Calculated properties

Crystal  Space group  Method  Result  experimental value
Li₁₄Si₃O₁₃  P1̄, No. 2  r2SCAN meta-GGA  magnetic moment 0.00 μB/atom  -
RbAg₃Se₂ (rubidium silver selenide)  C2/m, No. 12  r²SCAN+rVV10  shear modulus 14 GPa; Young's modulus 38 GPa  -
Mg3V5O8  C222  r²SCAN+U  density 4.81 g/cm³  -
LiFeO₂ (lithium iron oxide)  P4̄2₁m, No. 113  r²SCAN+U  largest atomic moment 3.91 μB; magnetisation 0.00 T; lead of parallel spins over the best other order -193 meV per magnetic atom  LiFeO2 (tetragonal, I41/amd): ordered moment 4.5 μB (for Fe, 77 K)
Hf₃Cu₄Si₄ (hafnium copper silicide)  Immm, No. 71  r2SCAN meta-GGA  magnetic moment 0.00 μB/atom  -
KOs₂O₆ (potassium osmium oxide)  P3̄1m, No. 162  r2SCAN meta-GGA  density 6.20 g/cm³; energy above competing phases 64 meV/atom; cohesive energy 5.06 eV/atom; states at Fermi level 0.41 per eV per atom  -
kiddcreekite (WSnCu₆S₈)  -  r2SCAN meta-GGA  magnetic moment 0.00 μB/atom  -
KLi(OH)₂·H₂O  Cc, No. 9  HSE06 hybrid DFT  calculated least direct gap 6.23 eV  -
AlSiS₃  C2/m, No. 12  r²SCANh  calculated band gap 3.48 eV  -
LiSi (lithium silicide)  I4₁/a, No. 88  r2SCAN meta-GGA  magnetic moment 0.00 μB/atom  -
CsCuZn₂Se₃ (cesium copper zinc selenide)  P4₂/mmc, No. 131  r²SCAN+rVV10  magnetic moment 0.00 μB/atom  -
Rb2SbF5  Cmcm  DFT (PBE)  volume 20.9 Å³/atom  -
Li-Sc-Al compound LiSc₃Al₂  P3̄m1, No. 164  DFT (PBE)  magnetic moment 0.00 μB/atom  -
ZrSBr  Pmmn, No. 59  r2SCAN meta-GGA  calculated band gap 0.00 eV  -
Si2H3F5  R3m  r²SCAN+D4  magnetic moment 0.00 μB/atom  -
HgCuSBr  Pmma, No. 51  r²SCAN+D4  magnetic moment 0.00 μB/atom  -
CuFeCl₆ (copper iron chloride)  P1̄, No. 2  r²SCAN+U+rVV10  density 3.13 g/cm³; energy above competing phases 103 meV/atom; states at Fermi level 0.39 per eV per atom  -
rhombohedral Bi₂Se₃  -  HSE06+D3  calculated least direct gap 1.08 eV; density 7.31 g/cm³  band gap 0.27 eV (tetradymite, 298 K), density 7.51 g/cm³ (298 K)
U3ZrN4Se2  P-3m1  r2SCAN meta-GGA  volume 17.4 Å³/atom  -
CoMnF₆ (cobalt manganese fluoride)  R3̄, No. 148  HSE06 hybrid DFT  formation energy -2.48 eV/atom  -
RbClO₄  I4₁/amd, No. 141  PBE0  calculated least direct gap 8.35 eV; density 2.98 g/cm³; energy above competing phases 70 meV/atom  RbClO4 (Pnma): density 3.01 g/cm³
ordered In₀.₅Al₀.₅F₃  R3̄, No. 148  r2SCAN meta-GGA  calculated band gap 6.28 eV  -
RbTcF₈ (rubidium technetium fluoride)  I4mm, No. 107  r2SCAN meta-GGA  density 3.68 g/cm³; energy above competing phases -60 meV/atom; cohesive energy 3.61 eV/atom  -
Rb₂MgSnO₄ (rubidium magnesium tin oxide)  Pnnm, No. 58  r²SCAN+rVV10  volume 14.2 Å³/atom  -